Mo2SSe2Te (space group P3m1), P3m1 order with 23% unlike pairs / SCAN (remark: doubtful: it includes the strain energy of another functional's geometry) / configurational energy relative to the ordered P3m1 structure containing 31% unlike pairs: -6.040 meV/atom